First-principles data

SrPbBi4O8 in Amm2 by r²SCAN -> electron effective mass m* 0.55 m_e
matlockite (PbFCl) in P4/nmm, +3% biaxial strain in the (001) plane by RPBE -> electron effective mass m* 0.47 m_e
Ba3Zr2SnO9 in P-3m1 by GGA-PBE -> electron effective mass m* 0.85 m_e
InAlO3 in R32 by GGA-PBE -> electron effective mass m* 0.27 m_e
BaZrO2I2 in P4mm by GGA-PBE -> electron effective mass m* 0.67 m_e
ordered Ga0.5Al0.5P0.75Sb0.25 in Pm by rSCAN -> electron effective mass m* 0.29 m_e
ScGe2SbTe5 in P3m1 by rev-vdW-DF2 (remark: doubtful) -> electron effective mass m* 0.22 m_e
anosovite-type Ta3N5, (001)-plane biaxial strain: +1.6%, cell clamped out of plane by GGA-PBE -> electron effective mass m* 0.45 m_e
rutile TiO2 in P42/mnm, at 12 GPa by TASK (remark: doubtful) -> electron effective mass m* 0.87 m_e [measured: TiO2 (anatase, I41/amd) at ambient pressure: electron mass = 1 m_e (single crystal)]
K2S3 in Cmc2_1 by TPSS -> electron effective mass m* 0.59 m_e
ordered Y3Sc0.5In0.5N4 in P2/m by optB88-vdW -> electron effective mass m* 0.24 m_e
GaIn6P7 in R3m by GGA-PBEsol -> electron effective mass m* 0.06 m_e